[r2SCAN] BaSrAs2 [P-62m]: ρ = 4.62 g/cm^3, formation energy with respect to competing phases = 0 meV/atom, E_coh = 3.69 eV per atom
[r2SCAN] KW7N12 [P-31m]: ρ = 9.45 g/cm^3, E_coh = 6.07 eV per atom, N(EF) = 0.462 per eV per atom